First-principles data

According to TASK, the Zn_Si substitutional defect near the amorphous SiO2–amorphous InGaZnO4 interface, model 2 (5.7 Å from interface 2 in a-SiO2, coordinated by 4 O) (remark: one site in one model; the same calculation in HSE06 missed its lab check) has a Fermi level above the amorphous InGaZnO4 VBM at which charge states -1 and -2 have equal formation energy of 1.11 eV.